Calculated properties

Formula	Case	Method	Remark	Minimum energy thermochemically required for the reaction at 0 K [eV]
dissociative electron capture by gaseous CF₃OH to give CF₂OH⁻ and atomic fluorine	parent molecule: trifluoromethanol	PBE0-D3(BJ)//ωB97X-D3(BJ)	not checked against measurements	4.21
electron-induced dipolar dissociation of gaseous HfCl₂(OH)₂ into HfCl₂(OH)⁺ and OH⁻	-	PBE0-D3(BJ)//ωB97X-D3(BJ)	not checked against measurements	11.33
the gas-phase dissociative ionization e⁻ + SiH3CH2SiH2Me → SiH2Me⁺ + CH2SiH3 + 2 e⁻	parent molecule: 1,3-disilabutane	ωB97M-V//ωB97X-D3(BJ)	not checked against measurements	11.06
gas-phase dissociative electron attachment e⁻ + MeCN → CH2CN⁻ + H	parent molecule: acetonitrile	B2GP-PLYP-D3(BJ)//ωB97X-D3(BJ)	not checked against measurements	2.52
electron-induced dipolar dissociation of gaseous Te(SH)₂ into Te(SH)⁺ and SH⁻	-	B2GP-PLYP-D3(BJ)//ωB97X-D3(BJ)	not checked against measurements; a ground state's spin is unsure	8.42
dissociative ionization of gas-phase TaHF₃ by electron impact to give TaF₃⁺ + H + 2e⁻	-	r2SCAN-D4//ωB97X-D3(BJ)	not checked against measurements	10.73
the gas-phase dissociative ionization e⁻ + SnFCl2 → SnCl2 + F⁺ + 2 e⁻	-	r2SCAN-D4//ωB97X-D3(BJ)	not checked against measurements	20.58
dissociative electron capture by gaseous MoSCl to give MoS⁻ and atomic chlorine	-	CCSD(T)//ωB97X-D3(BJ)	not checked against measurements; some of this molecule's thresholds have a large triples correction	2.97
gas-phase dissociative electron attachment e⁻ + Re(OMe) → Re + OCH3⁻	-	r2SCAN-D4//ωB97X-D3(BJ)	not checked against measurements	1.59
the gas-phase dissociative ionization e⁻ + MoCl2(NMe2) → MoCl2 + NMe2⁺ + 2 e⁻	-	B2GP-PLYP-D3(BJ)//ωB97X-D3(BJ)	not checked against measurements; a ground state's spin is unsure; the ion is taken intact, though it has a lower isomer	12.36
the gas-phase dissociative ionization e⁻ + GaCl(OMe) → Ga(OMe) + Cl⁺ + 2 e⁻	-	B2GP-PLYP-D3(BJ)//ωB97X-D3(BJ)	not checked against measurements	15.00
electron ionization of gaseous GeH₃(NCO) with neutral loss of GeH₃ to leave NCO⁺ and 2 free electrons	-	B2GP-PLYP-D3(BJ)//ωB97X-D3(BJ)	not checked against measurements	16.02
electron-impact ion-pair formation from gas-phase MoF₅Cl giving MoF₄Cl⁺ and F⁻	-	ωB97M-V//ωB97X-D3(BJ)	not checked against measurements	9.81
dissociation of an isolated TiH₃ molecule into TiH₂ and H⁻ upon capture of a free electron	-	r2SCAN-D4//ωB97X-D3(BJ)	not checked against measurements	1.85
the gas-phase dissociative electron attachment e⁻ + POBr3 → PBr3 + O⁻	-	B2GP-PLYP-D3(BJ)//ωB97X-D3(BJ)	not checked against measurements	3.68
gas-phase dissociative electron attachment e⁻ + tBuF → CH3CF(CH2)CH3⁻ (as loosely held pieces) + H	parent molecule: tert-butyl fluoride	PBE0-D3(BJ)//ωB97X-D3(BJ)	not checked against measurements	2.52